Calculated properties

Task: estimate the r²SCAN result for perovskite NaWO3.
Answer: net magnetization 0.00 Bohr magnetons per atom

Q: What does GGA-PBE give for Sc3OsC4 (Immm, #71)?
A: The bulk modulus B is 191 GPa.

Task: estimate the r²SCAN result for Ni2CuZn (P4/mmm, #123).
Answer: G 65 GPa and E-modulus 174 GPa

Task: estimate the GGA-PBE result for Eu4O3Cl2 (P-3m1).
Answer: calculated energy band gap 0.00 eV

Q: What does r²SCAN with spin-orbit coupling give for PbThO3 (Pm-3m)?
A: The r²SCAN band gap including spin–orbit coupling is 0.20 eV.

Q: What does r²SCAN give for MgS2 (I4/mcm, #140)?
A: The calculated energy band gap is 1.15 eV.

Task: estimate the r²SCAN result for AgMgF3 (R-3c, #167).
Answer: ΔEf -2.77 eV atom⁻¹

Q: What does r²SCAN+D4 give for NO2I (Pmmn, #59)?
A: The mass density is 3.25 g/cm3 and the E_compound − E_competing phases is 163 meV/atom.

Q: What does RPBE give for Hf9Se (P-6m2) (compare: mixture)?
A: The V_RPBE is 22.74 Å³/atom and the RPBE formation energy is -0.184 eV atom⁻¹.

Q: What does r²SCAN give for Cs2RbYF6 (Fm-3m, #225)?
A: The mass density is 4.09 g/cm3 and the cohesive energy per atom is 4.72 eV atom⁻¹.

Task: estimate the r²SCAN result for Li5Mg3N4 (P-43m, #215).
Answer: ΔEf -0.60 eV atom⁻¹

Task: estimate the HSE result for PtI3Cl (P-1, #2).
Answer: calculated min. direct gap 1.60 eV

Q: What does r²SCAN+rVV10 give for SrRh2Bi2 (I4/mmm)?
A: The calculated energy band gap is 0.00 eV.

Q: What does r²SCAN+U give for K2MnO4 (Fd-3m, #227)?
A: The maximum atomic magnetic moment μ_max is 0.89 μB, the saturation magnetization is 0.10 T and the energy advantage of parallel spin alignment over the best alternative arrangement is 7.3 meV per magnetic atom.

Q: What does r²SCAN give for ScB3C (Pbam, #55)?
A: The ΔEf is -0.28 eV atom⁻¹.

Q: What does r²SCAN give for LiFeP (P4/nmm, #129)?
A: The G is 44 GPa and the E-modulus is 103 GPa.

Task: estimate the r²SCAN result for TiB2 (Cmmm, #65).
Answer: net magnetization 0.00 Bohr magnetons per atom

Q: What does GGA-PBE give for Sc4SnS3 (P-6m2, #187)?
A: The net magnetization is 0.00 Bohr magnetons per atom.

Q: What does GGA-PBE give for PdCl2 (R3m, #160)?
A: The ΔEf is -0.52 eV atom⁻¹.
Measurements on PdCl2 (phase not stated) find a formation enthalpy of -171.5 kJ/mol (298 K).

Q: What does HSE give for Tl2PdSe2 (Pbam)?
A: The calculated min. direct gap is 0.85 eV.

Q: What does r²SCAN give for ScCuGa (Imm2)?
A: The net magnetization is 0.00 Bohr magnetons per atom.

Q: What does GGA-PBE give for ZrSnS3 (Pnma, #62)?
A: The net magnetization is 0.00 Bohr magnetons per atom.

Task: estimate the r²SCAN result for SrZn2N2 (I41/amd, #141).
Answer: mass density 5.04 g/cm3, E_compound − E_competing phases 12 meV/atom and cohesive energy per atom 3.28 eV atom⁻¹

Q: What does DD-RSH-CAM with spin-orbit coupling give for CaCdB2O5 (Pc, #7)?
A: The calculated energy band gap is 7.04 eV.